Calculated properties

Crystal & System & Functional & Remark & ¹¹⁵In Fermi contact hyperfine coupling [MHz] & Principal ¹¹⁵In hyperfine coupling constant of least magnitude [MHz] & ¹¹⁵In A-tensor principal value (middle by absolute value) [MHz] & Largest-magnitude principal value of the ¹¹⁵In hyperfine tensor [MHz] \\
\hline
a-InGaZnO$_{4}$ (low density, 5.53 g/cc) & In atom (neighbours O at 2.09, 2.10, 2.23 and 2.31 Å; nearest metal In at 3.10 Å; 1.72 Å from the defect) with the most spin in its sphere at an O vacancy holding one H (charge 0; as H on metal; the missing O was bonded to 2 In and 1 Ga; nearest metals In at 1.7 Å, In at 2.1 Å, Ga at 2.9 Å, Zn at 3.0 Å and Ga at 3.1 Å) & HSE06 on r²SCAN geometries & not checked against measurements; a learned potential made the glass; it may ionize in a larger cell; this method's Ga and In couplings were 30 to 70% too small in two measured radicals; the isotropic part lacks core polarization; this form is never the stable one in HSE06 & 4684 & 4585 & 4588 & 4880 \\